Q: What does r2SCAN meta-GGA give for amorphous (In0.79Ga0.21)2O3 (remark: a learned potential made the glass)?
A: The total dielectric constant (electronic + ionic) is 16.217.

Task: estimate the r2SCAN+rVV10 result for amorphous HfLuOx (Hf:Lu = 64:36) (remark: a learned potential made the glass).
Answer: average BEC of Hf 4.85 e, average BEC of Lu 3.76 e and average BEC of O -2.45 e